DFT results

Task: estimate the DFT (r2SCAN) result for YSc2ZrSb2 in I4mm.
Answer: magnon band width 713 meV

Task: estimate the DFT (r2SCAN) result for Co2NiSi2 in Pmma.
Answer: magnon band width 84 meV